| Compound | Space group | Case | Theory | Remark | Result |
|---|---|---|---|---|---|
| orthorhombic CaO3V | Pnma | - | LDA | - | density of states N(E) averaged over approximately E_F ± 0.4 eV 0.388 states/eV per atom |
| Cu2O4Sc | C2/c | Mg-for-Sc substitution (MgSc), substituted fraction x = 1/4 | r2SCAN | doubtful: the cells may differ in a second way, such as a distortion that only some of them made, so their differences needn't come from the stated change | density of states N(E) averaged over approximately E_F ± 0.4 eV 0.244 states/eV per atom |
| MoPd6Zn | P4/mmm | Nb-for-Mo substitution (NbMo), substituted fraction x = 1/4 | r2SCAN | - | density of states N(E) averaged over approximately E_F ± 0.4 eV 0.523 states/eV per atom |
| Ti5Te4 | I4/m | - | PBEsol+SOC | - | density of states N(E) averaged over approximately E_F ± 0.4 eV 0.824 states/eV per atom |
| GeLa4Mg3 | P4/mmm | - | mBEEF | - | density of states N(E) averaged over approximately E_F ± 0.4 eV 0.912 states/eV per atom |
| C5Si3Ta2 | Cm | - | PBEsol | - | density of states N(E) averaged over approximately E_F ± 0.4 eV 0.363 states/eV per atom |
| AgCu3 | P4/mmm | - | PBEsol | - | density of states N(E) averaged over approximately E_F ± 0.4 eV 0.294 states/eV per atom |
| Ba2F2Fe2OSe2 | I4/mmm | neutral native Fe interstitial (Fe_i), 36-atom supercell | r2SCAN | - | density of states N(E) averaged over approximately E_F ± 0.4 eV 0.147 states/eV per atom; spin polarisation near the Fermi level -99.48 %; total magnetization of the cell 34 μ_B; largest local spin magnetic moment μ_spin 3.382 μ_B |
| CrRu5 | P-62m | - | WC | - | density of states N(E) averaged over approximately E_F ± 0.4 eV 0.933 states/eV per atom |
| Mg2MnPd3 | P-3m1 | neutral H interstitial, 36-atom cell | r2SCAN | not the ground state | density of states N(E) averaged over approximately E_F ± 0.4 eV 0.383 states/eV per atom; spin polarisation near the Fermi level -17.73 %; total magnetization of the cell 26.98 μ_B; largest local spin magnetic moment μ_spin 4.135 μ_B |
| AgMg2Sc3 | P4/mmm | neutral Mg monovacancy (VMg), 24-atom supercell | r2SCAN | - | density of states N(E) averaged over approximately E_F ± 0.4 eV 1.038 states/eV per atom |
| OsOCl2 | Immm | F substituting for O, 1 in 9 | r2SCAN | doubtful | density of states N(E) averaged over approximately E_F ± 0.4 eV 0.252 states/eV per atom |